Calculated properties

With PBEsol+DMFT, we obtain for MoVS2Se2 [#187] a maximum PM-phase persistent d-shell moment of 0.583 μ_B and a highest instantaneous on-site magnetic moment of the d electrons of 1.848 μ_B.
Calculations on a neutral Hf vacancy in Hf2Fe2Zn [#127] (calculated in a cell of 30 atoms) with PBEsol+DMFT yield a maximum PM-phase persistent d-shell moment of 2.522 μ_B and a highest instantaneous on-site magnetic moment of the d electrons of 2.731 μ_B.
Calculations on a (10-10)-oriented surface of Y2RuIn3 [#194] (film thickness 5.0 Å) with PBEsol+DMFT yield a maximum PM-phase persistent d-shell moment of 0.115 μ_B, a highest instantaneous on-site magnetic moment of the d electrons of 1.527 μ_B and a m*/m_band of 1.049.
With PBEsol+DMFT, we obtain for the (001) surface of Sr2FeO3 [Immm] (12.4 Å film) a maximum PM-phase persistent d-shell moment of 3.804 μ_B and a highest instantaneous on-site magnetic moment of the d electrons of 3.852 μ_B.
Calculations on Hf4Nb2Al3C3 [C2/c] with PBEsol+DMFT yield a maximum PM-phase persistent d-shell moment of 0.064 μ_B and a highest instantaneous on-site magnetic moment of the d electrons of 1.691 μ_B.
With PBEsol+DMFT, we obtain for Fe4Pt3Co [P-1] a maximum PM-phase persistent d-shell moment of 2.645 μ_B and a highest instantaneous on-site magnetic moment of the d electrons of 2.853 μ_B.
With PBEsol+DMFT, we obtain for BaMnNiP2 [#119] a maximum PM-phase persistent d-shell moment of 0.602 μ_B, a highest instantaneous on-site magnetic moment of the d electrons of 2.084 μ_B and a m*/m_band of 1.436.
With PBEsol+DMFT, we obtain for Fe3Al4 [#12] a maximum PM-phase persistent d-shell moment of 1.456 μ_B and a highest instantaneous on-site magnetic moment of the d electrons of 2.100 μ_B.